First-principles data

When trigonal Ag$_{2}$AlY$_{3}$ (10$\bar{1}$0) [P$\bar{3}$m1, #164] (d$_{slab}$ = 17.5 Å) is calculated with GGA-PBEsol, the E$_{vac}$ − E$_{F}$ is 3.07 eV.

When a 2D sheet of monoclinic CuGeO$_{3}$ [C2/m, #12] (2 layers thick) is calculated with HSE06+D3 (remark: not the ground state), the maximum local spin moment is 0.739 μ_B.

We ran SevenNet-l3i5 (machine-learned potential) on a neutral Pd monovacancy (VPd) in orthorhombic Fe$_{3}$Pd$_{2}$Pt [Cmmm, #65] (36-atom supercell, elemental reference states) and found that its energy of formation is 2.14 eV.

When Ag substituting for Sn in ilmenite CdSnO3 [R-3] (12.5% Ag) is calculated with GGA-PBEsol, the net spin magnetisation per cell is 1 μ_B and the maximum local spin moment is 0.335 μ_B.

When a 2D sheet of monoclinic Mo$_{2}$S$_{5}$Se$_{5}$W$_{3}$ [Cm, #8] (2 layers thick) is calculated with r2SCAN-L (remark: doubtful), the ionization energy is 5.09 eV.

When tetragonal PbSr$_{3}$Te$_{4}$ (110) [P4/mmm, #123] (d$_{slab}$ = 6.6 Å) is calculated with vdW-DF2 (remark: doubtful: it includes the strain energy of another functional's geometry), the surface energy σ is 0.30 J/m².

We ran HISS on Pt on the Fe site (PtFe) in tetragonal CaFeMnSi$_{2}$ [I$\bar{4}$m2, #119] (1 in every 5 substituted) and found that its density of states within about 0.4 eV of the Fermi energy is 0.283 states/eV per atom, its spin polarization near E$_{F}$ is 23.04 %, its net spin magnetisation per cell is 28.47 μ_B and its maximum local spin moment is 3.851 μ_B.

When a sheet of MoVS3Se [Cm] (2 layers) is calculated with r2SCAN+D3(BJ)+SOC, the density of states within about 0.2 eV of the Fermi energy is 0.505 states/eV per atom.

When tetragonal Al$_{5}$Ni$_{4}$Ru (110) [P4/mmm, #123] (d$_{slab}$ = 8.2 Å) is calculated with GGA-PBEsol, the density of states within about 0.2 eV of the Fermi energy is 0.579 states/eV per atom.

When the (110) surface of Au2Ag8In [C2/m] (7.9 Å film) is calculated with r²SCAN, the E$_{vac}$ − E$_{F}$ is 4.20 eV.

When tetragonal PdRu$_{4}$Ti$_{5}$ (101) [P4/mmm, #123] (d$_{slab}$ = 9.0 Å) is calculated with HSE, the calculated bandgap energy is 0.00 eV.

When monoclinic Au$_{4}$Pd$_{2}$Ti (100) [C2/m, #12] (d$_{slab}$ = 4.5 Å) is calculated with mBEEF, the E$_{vac}$ − E$_{F}$ is 5.15 eV.

We ran HSE on orthorhombic Al$_{3}$MoTi$_{2}$ (100) [Cmmm, #65] (d$_{slab}$ = 8.1 Å) and found that its E$_{vac}$ − E$_{F}$ is 4.19 eV.

We ran HSE on monoclinic Al$_{8}$Mo$_{2}$Nb (100) [C2/m, #12] (d$_{slab}$ = 4.5 Å) and found that its calculated bandgap energy is 0.00 eV.

When tetragonal N$_{2}$ScY [I4$_{1}$/amd, #141] is calculated with r2SCAN+D3(BJ)-ATM, the formation energy is -2.08 eV atom⁻¹.

We ran r²SCAN on orthorhombic As$_{3}$In$_{4}$P (100) [Pmn2$_{1}$, #31] (d$_{slab}$ = 6.4 Å) and found that its ionization energy is 5.19 eV.

We ran PET-MAD-S 1.6 (machine-learned potential) on neutral H at an interstitial site (H$_\text{i}$) in rhombohedral AsIPb$_{2}$ [R3m, #160] (28-atom supercell, elemental reference states) and found that its energy of formation is 0.40 eV.

We ran HSE on Ta2SnO6 [C2/m] and found that its calculated bandgap energy is 3.40 eV.

We ran HISS on orthorhombic Sc$_{2}$Te$_{3}$ (010) [Immm, #71] (d$_{slab}$ = 14.4 Å) and found that its calculated bandgap energy is 1.39 eV.

When cubic Al$_{2}$OZr$_{3}$ [P4$_{1}$32, #213] is calculated with optPBE-vdW, the calculated bandgap energy is 0.00 eV.

We ran HSE on a neutral Nb-on-Rh antisite defect (NbRh) (next to 12 Rh) in cubic NbRh$_{7}$ [Fm$\bar{3}$m, #225] (Nb-rich limit, 32-atom supercell) (remark: doubtful: it includes the strain energy of another functional's geometry) and found that its energy of formation is -3.09 eV.

When Sc2Ru3Ni [R-3m] is calculated with PBEsol+DMFT, the maximum long-time d-shell magnetic moment in the paramagnetic phase is 0.135 μ_B, the largest instantaneous d-shell moment m$_{inst}$ is 1.530 μ_B and the mass enhancement m*/m is 1.196.

We ran HSE on trigonal In$_{2}$Te (0001) [P$\bar{3}$m1, #164] (d$_{slab}$ = 16.6 Å) and found that its calculated bandgap energy is 0.00 eV.

We ran GGA-PBEsol on a slab cut parallel to the (100) plane of NbTa$_{6}$ (~10 Å thick ({210} of the parent cubic lattice), outermost Ta replaced by V) and found that its E$_{vac}$ − E$_{F}$ is 4.20 eV.